SrZrN2 (R-3m); HSE06, on the structure from r2SCAN+rVV10; optical dielectric constant ε∞ calculated with HSE06 7.81
NiPtS2 (Pmmm); HSE06, on the structure from r2SCAN; optical dielectric constant ε∞ calculated with HSE06 10.47
sodium cyanate (NaOCN) (R3m); HSE06, on the structure from r2SCAN; optical dielectric constant ε∞ calculated with HSE06 2.12
scheelite SrWO4 (I41/a); HSE06, on the structure from r2SCAN; optical dielectric constant ε∞ calculated with HSE06 3.23
KScSe2 (R-3m); HSE06, on the structure from r2SCAN; optical dielectric constant ε∞ calculated with HSE06 5.42
adamite-type zinc hydroxyphosphate; HSE06, on the structure from r2SCAN; optical dielectric constant ε∞ calculated with HSE06 2.73
NaBeH3 (Cmcm); HSE06, on the structure from r2SCAN; optical dielectric constant ε∞ calculated with HSE06 2.21
LuMgF5 (C2/c); HSE06, on the structure from r2SCAN; optical dielectric constant ε∞ calculated with HSE06 2.01
K2NbO3(OH) (Cm); HSE06, on the structure from r2SCAN; optical dielectric constant ε∞ calculated with HSE06 3.42
Li3La7(BO3)8 (P1); HSE06, on the structure from r2SCAN; optical dielectric constant ε∞ calculated with HSE06 3.27
Rb2WO4 (C2/m); HSE06, on the structure from r2SCAN; optical dielectric constant ε∞ calculated with HSE06 2.49
vanadium(V) oxide (V2O5) (P4/n); HSE06, on the structure from r2SCAN; optical dielectric constant ε∞ calculated with HSE06 4.89 [measured: V2O5 (Pmmn): electronic permittivity = 4]
sodium metasilicate (Na2SiO3) (Cmc21); HSE06, on the structure from r2SCAN+rVV10; optical dielectric constant ε∞ calculated with HSE06 2.28
glaserite tripotassium sodium disulfate; HSE06, on the structure from r2SCAN; optical dielectric constant ε∞ calculated with HSE06 2.23
beta-Pb3(PO4)2 (R-3m); HSE06, on the structure from r2SCAN+rVV10; optical dielectric constant ε∞ calculated with HSE06 4.16
KSb(BO3)2 (R-3); HSE06, on the structure from r2SCAN; optical dielectric constant ε∞ calculated with HSE06 2.68